First-principles data

IrPd$_{8}$ in No. 139 by r2SCAN -> total DOS at the Fermi energy calculated with SOC 1.40 per eV per atom
Cu$_{2}$Au$_{4}$Zn in No. 139 by r2SCAN -> total DOS at the Fermi energy calculated with SOC 0.23 per eV per atom
Ca8CuAu2 in Cm by r2SCAN -> total DOS at the Fermi energy calculated with SOC 0.77 per eV per atom
HfTi2Ni2Pd2As4 in Pm by r2SCAN -> total DOS at the Fermi energy calculated with SOC 0.15 per eV per atom
Zr$_{5}$Si$_{2}$Te in No. 140 by r2SCAN -> total DOS at the Fermi energy calculated with SOC 0.65 per eV per atom
MnPd$_{9}$Bi$_{2}$ in No. 123 by r2SCAN -> total DOS at the Fermi energy calculated with SOC 0.26 per eV per atom
Pd$_{7}$InP$_{2}$Te$_{2}$ in No. 139 by r2SCAN -> total DOS at the Fermi energy calculated with SOC 0.24 per eV per atom
PdBi$_{3}$ in No. 204 by r²SCAN+rVV10 -> total DOS at the Fermi energy calculated with SOC 0.57 per eV per atom